{"formula": "gaseous ZnEt2(OH2)", "case": "name: aquadiethylzinc", "xc": "G0W0@ωB97X-D3(BJ)//ωB97X-D3(BJ)", "remark": "not checked against measurements", "binding energy of occupied level 20 (counted from the highest, with levels of like energy grouped) [eV]": 33.1}
{"formula": "gaseous Bi(NMe2)3", "case": "name: tris(dimethylamido)bismuth", "xc": "G0W0@ωB97X-D3(BJ)//ωB97X-D3(BJ)", "remark": "not checked against measurements", "binding energy of occupied level 20 (counted from the highest, with levels of like energy grouped) [eV]": 27.0}
{"formula": "gaseous InF3(py)", "case": "name: trifluoro(pyridine)indium", "xc": "G0W0@ωB97X-D3(BJ)//ωB97X-D3(BJ)", "remark": "not checked against measurements", "binding energy of occupied level 20 (counted from the highest, with levels of like energy grouped) [eV]": 30.9, "binding energy of occupied level 21 (counted from the highest, with levels of like energy grouped) [eV]": 34.2}
{"formula": "gaseous AlCl2(hfac)", "case": "name: dichloro(hexafluoroacetylacetonato)aluminium", "xc": "G0W0@ωB97X-D3(BJ)//ωB97X-D3(BJ)", "remark": "not checked against measurements", "binding energy of occupied level 20 (counted from the highest, with levels of like energy grouped) [eV]": 19.8, "binding energy of occupied level 21 (counted from the highest, with levels of like energy grouped) [eV]": 20.3, "binding energy of occupied level 22 (counted from the highest, with levels of like energy grouped) [eV]": 21.3, "binding energy of occupied level 23 (counted from the highest, with levels of like energy grouped) [eV]": 22.2, "binding energy of occupied level 24 (counted from the highest, with levels of like energy grouped) [eV]": 23.1, "binding energy of occupied level 25 (counted from the highest, with levels of like energy grouped) [eV]": 24.8}